Calculated properties

SbTe2 (P-3m1) by r2SCAN+D4 → density 6.49 g/cm³, energy above competing phases 68 meV/atom, states at Fermi level 0.68 per eV per atom
B3P2N (Cmc21) by HSE06+D3 → volume 9.2 Å³ per atom
Ni3LuB2 (Cmmm), (110) surface, non-spin-polarized by r2SCAN → surface energy 2.19 J/m²
Zr7TiNi7As8H (Pm) by r2SCAN → density 7.79 g/cm³, energy above competing phases 53 meV/atom, cohesive energy 5.18 eV/atom, states at Fermi level 0.45 per eV per atom
MoO3 (Cc) by r2SCAN → density 3.49 g/cm³, energy above competing phases 19 meV/atom, cohesive energy 5.59 eV/atom [experimental value: MoO3 (Pnma): density 4.632 g/cm³; MoO3 (orthorhombic, Pnma): cohesive energy 2136 kJ/mol (atomization energy at 0 K)]
Al3ZnMg8Ag4Te16 (P1) by r2SCAN → shear modulus 12 GPa, Young's modulus 32 GPa
KSiON (P212121) by r2SCAN → net magnetic moment 0.00 μB per atom
Pr2Ti3O9 (C2) by r2SCAN → volume 12.4 Å³ per atom
Al4HfC4 (P-3m1), (0001) surface by r2SCAN → surface energy 1.18 J/m²
NaTaTe2 (P63/mmc), (10-13) surface by r2SCAN → surface energy 0.36 J/m²
Y6Mg3O2N2Se6F2 (P-1), (1-22) surface by r2SCAN (remark: on (1−22), O next to Y, H to N and Y) → barrier to splitting adsorbed H2O in r2SCAN 0.04 eV, transition-state energy for splitting H2O in r2SCAN -0.91 eV
NaLiGe2N2 (P63/mmc) by r2SCAN+rVV10 → formation energy -0.31 eV per atom
Zr4Mg3N7 (R3m) by r2SCAN → shear modulus 77 GPa, Young's modulus 202 GPa
(As4S5)(S8)3 (P1) by r2SCAN+rVV10 → volume 27.0 Å³ per atom
Co3GeSi5 (P-3m1) by r2SCAN → net magnetic moment 0.00 μB per atom
Mg2GeTe4 (Pnma) by HSE06 → theoretical least direct gap 1.24 eV
zirconium triiodide (P63/mcm) by r2SCAN+D3 → density 5.12 g/cm³, energy above competing phases 6 meV/atom [experimental value: density 5.18 g/cm³ (hexagonal)]
AlGaIn2P4 (I-4) by r2SCAN+rVV10 → density 4.12 g/cm³, energy above competing phases 6 meV/atom, cohesive energy 3.76 eV/atom
ZrSrN2 (P63/mmc), (20-21) surface by r2SCAN (remark: may be polar) → surface energy 1.33 J/m²
InNiLa (Pnma) by PBEsol → shear modulus 26 GPa, Young's modulus 71 GPa
RaCa7W8O32 (P1) by r2SCANh → density 6.36 g/cm³, energy above competing phases 22 meV/atom
PtFeP6 (C2/m), He_i center by r2SCAN → change of the cell's net moment with one He atom added 0.00 μB
Ta10Mg21N30 (P-1) by r2SCAN → formation energy -1.27 eV per atom
Rh2FeGa (P4/mmm) by r2SCAN → formation energy -0.53 eV per atom
HfNb3Se2 (Cm), (001) surface by r2SCAN+rVV10 → surface energy 0.71 J/m²
Ga3Ta2Zr3C (Cmcm), (201) surface by r2SCAN → work function 3.72 eV
GaKTe2 (Fdd2) by r2SCAN+rVV10 → density 4.26 g/cm³, cohesive energy 3.03 eV/atom
Be3Ni (Fm-3m) by r2SCAN → formation energy -0.26 eV per atom
Al35SbB12N48 (P1) by r2SCAN → formation energy -1.28 eV per atom
Al8ZnPt4Ni6Ti (P4/mmm) by r2SCAN → shear modulus 77 GPa, Young's modulus 203 GPa
CeSr23PoTe7O48 (P-1) by r2SCANh → energy above competing phases 23 meV/atom
K4Pd2GeSi9S24 (P4/n) by HSE06 → theoretical least direct gap 2.72 eV